DFT results

When Mo3VSe8 in Pmm2 is calculated with DFT-HSE06 (remark: doubtful: it includes the strain energy of another functional's geometry), the energy of formation is -0.73 eV/atom.
When NbCu₇ in Fm3̄m, no. 225 is calculated with DFT-r2SCAN, the energy of formation is 0.24 eV/atom.
We ran rev-vdW-DF2 on InGa₂N₂Sb in P3m1, no. 156 and found that its energy of formation is 0.02 eV/atom.
When SmLa2O4Cl in P4/mmm is calculated with DFT-r2SCAN, the energy of formation is -3.49 eV/atom.
We ran DFT-PBEsol on URuGa5 in P4/mmm (remark: not the ground state) and found that its energy of formation is -0.33 eV/atom.
We ran DFT (LDA) on Sc₂PtAl₄Si₂ in I4/mmm, no. 139 (remark: doubtful: it includes the strain energy of another functional's geometry) and found that its energy of formation is -0.69 eV/atom.
When ScGeTaO₆ in P4₂nm, no. 102 is calculated with OFR2, the energy of formation is -2.72 eV/atom.
When TaNb₂W₄Ti in R3̄m, no. 166 is calculated with BLYP (remark: doubtful: it includes the strain energy of another functional's geometry), the energy of formation is -0.03 eV/atom.
When InScGe2O7 in C2 (C2 order with 33% unlike pairs) is calculated with DFT-HSE06, the energy of formation is -2.23 eV/atom.
We ran N12 on LiMgSc₈Cd₂Zn₄ in P2/m, no. 10 (remark: doubtful: it includes the strain energy of another functional's geometry) and found that its energy of formation is -0.18 eV/atom.
When TiPtNiGa in F4̄3m, no. 216 is calculated with DFT-HSE06 (remark: doubtful: it includes the strain energy of another functional's geometry), the energy of formation is -0.78 eV/atom.
When Mg₂AlO₄ in I4/mmm, no. 139 is calculated with RPA@r²SCAN, the energy of formation is -2.50 eV/atom.